MgLaPt (P4/nmm), Ir substituting for Pt, 1 in 8 by r2SCAN -> ΔE_sub 0.73 eV
monoclinic Hf2Zr2NbN5 (C2), W at the Zr position (site 1 of 2), 1 in every 6 substituted by HSE06 -> ΔE_sub 3.76 eV
cubic MgLaYAl (F-43m), Ba at the La position, 1 in every 8 substituted by MACE-MPA-0 (machine-learned potential) -> ΔE_sub 1.08 eV
Ag4TeSe5 (I4/m), S substituting for Se (next to 5 Ag and 1 Te), 1 in 15 by PET-OMat-S (machine-learned potential) -> ΔE_sub 0.08 eV
Cr2TiTa2C5 (R3m), V substituting for Ti, 1 in 4 by SevenNet-l3i5 (machine-learned potential) (remark: not the ground state) -> ΔE_sub 1.07 eV
CaPdCuZn (R3m), Sr substituting for Ca, 1 in 8 by WC (remark: doubtful: it includes the strain energy of another functional's geometry) -> ΔE_sub 0.07 eV
orthorhombic CsIn3 (F222), Ga at the In position (6-fold site), 1 in every 18 substituted by PBEsol -> ΔE_sub 0.14 eV
tetragonal Rb2TeO2F4 (I4/m), Ba at the Rb position, 1 in every 8 substituted by r2SCAN+D3(BJ)-ATM -> ΔE_sub -1.38 eV
rhombohedral ScAl2CNO (R-3m), Ti at the Sc position (next to 6 C), 1 in every 6 substituted by HSE06 (remark: doubtful: it includes the strain energy of another functional's geometry) -> ΔE_sub 0.76 eV
Hf4AlC2Se (P-6m2), Br substituting for Se, 1 in 4 by HSE06 -> ΔE_sub 1.65 eV
monoclinic HfSn3S5Se3 (Cm), Te at the Se position (site 2 of 3), 1 in every 6 substituted by HSE06 -> ΔE_sub 0.52 eV
rock-salt scandium monoselenide, Ti at the Sc position, 1 in every 16 substituted by r2SCAN (remark: doubtful: it includes the strain energy of another functional's geometry) -> ΔE_sub 1.65 eV
rhombohedral TiSiC2 (R3m), Hf at the Ti position (site 2 of 2), 1 in every 8 substituted by PBEsol -> ΔE_sub 0.17 eV
A15 Ti3Pd, Hg at the Pd position, 1 in every 8 substituted by r2SCAN -> ΔE_sub 0.75 eV
monoclinic RbBeCl3 (C2/m), K at the Rb position, 1 in every 6 substituted by PBEsol -> ΔE_sub 0.12 eV
defect chalcopyrite zinc gallium selenide (I-4), Cu at the Zn position, 1 in every 5 substituted by HSE06 (remark: doubtful: it includes the strain energy of another functional's geometry) -> ΔE_sub 2.06 eV